The (001) surface of Pt5PdCu6 (P2/m) (6.5 Å film) was studied in hybrid DFT (HSE06), where its D(E) averaged from about 0.2 eV below to about 0.2 eV above EF equals 0.373 states/eV per atom. CoGe2 (I4/mcm) was studied in DFT-LDA, where its D(E) averaged from about 0.2 eV below to about 0.2 eV above EF equals 0.431 states/eV per atom.